rhombohedral BaAc₂Th₂O₈ (R3̄m) by r2SCAN => net magnetic moment μ 0.0 μB per atom
rhombohedral KY(SO₄)₂ (R3̄) by HSE06 => net magnetic moment μ 0.0 μB per atom
TiMn6Ge6 (P6/mmm) by r2SCAN => net magnetic moment μ 1.0 μB per atom
trigonal Ba₄La₂SiTe₅ (P3̄m1) by r2SCAN+rVV10 => net magnetic moment μ 0.0 μB per atom
cubic PdSnF₆ (Fm3̄m) by HSE06 => net magnetic moment μ 0.0 μB per atom
trigonal Rh₂IrPt (P3m1) by r2SCAN => net magnetic moment μ 0.0 μB per atom
tetragonal Sc₂MnIr₅B₂ (P4/mbm) by PBE => net magnetic moment μ 0.0 μB per atom [experiment: saturation moment per atom 0.12 μB (approximate)]
SrIBr (Pnma) by r2SCAN => net magnetic moment μ 0.0 μB per atom
Mg3OsH6 (P63/mmc) by r2SCAN => net magnetic moment μ 0.0 μB per atom
GePS (P2221) by r2SCAN+D4 => net magnetic moment μ 0.0 μB per atom
hexagonal TaVNi₂Sn₂ (P6₃/mmc) by r2SCAN => net magnetic moment μ 0.4 μB per atom
cubic Rb₂LiRhBr₆ (Fm3̄m) by PBEsol => net magnetic moment μ 0.0 μB per atom
Sc2P (R-3m) by r2SCAN => net magnetic moment μ 0.0 μB per atom
tetragonal BaVIr₅P₂ (P4/mmm) by PBE => net magnetic moment μ 0.0 μB per atom
monoclinic NiWTe (P2₁/m) by PBE => net magnetic moment μ 0.0 μB per atom
orthorhombic Ra₂HgAs₂ (Ibam) by r2SCAN+rVV10 => net magnetic moment μ 0.0 μB per atom
LiGeP (P63mc) by rev-vdW-DF2 => net magnetic moment μ 0.0 μB per atom
hexagonal AcF₃ (P6₃/m) by r2SCAN+rVV10 => net magnetic moment μ 0.0 μB per atom
rhombohedral Na₂La₃PS₄ (R3̄m) by r2SCAN => net magnetic moment μ 0.0 μB per atom
Pb2MnNbO6 (P1) by r2SCAN+U+rVV10 => net magnetic moment μ 0.0 μB per atom
hexagonal MgV₂O₃ (P6₃/mmc) by r2SCAN+U => net magnetic moment μ 0.0 μB per atom
cubic TaCo₂Be (Fm3̄m) by PBE => net magnetic moment μ 0.2 μB per atom
monoclinic Rb₂Fe₃Te₄ (P2) by r2SCAN+rVV10 => net magnetic moment μ 0.0 μB per atom
monoclinic La₂CuZrO₆ (P2₁/c) by r2SCAN+rVV10 => net magnetic moment μ 0.0 μB per atom
Ni2InGa2 (P-3m1) by r2SCAN => net magnetic moment μ 0.0 μB per atom
tetragonal W₂Pt₆In₂P (P4/mmm) by r2SCAN => net magnetic moment μ 0.0 μB per atom
tetragonal RbBa₂CrTe₄Br (I4/mcm) by PBE => net magnetic moment μ 0.2 μB per atom
hexagonal BaAgAs (P6₃/mmc) by HSE06 => net magnetic moment μ 0.0 μB per atom
LuPaF8 (P-42m) by r2SCAN+U => net magnetic moment μ 0.0 μB per atom
NaPtIn2 (Cmcm) by r2SCAN => net magnetic moment μ 0.0 μB per atom
hexagonal BaYO(BO₃) (P6̄) by r2SCAN => net magnetic moment μ 0.0 μB per atom
rhombohedral CeUO₄ (R3̄m) by r2SCAN+U => net magnetic moment μ 0.0 μB per atom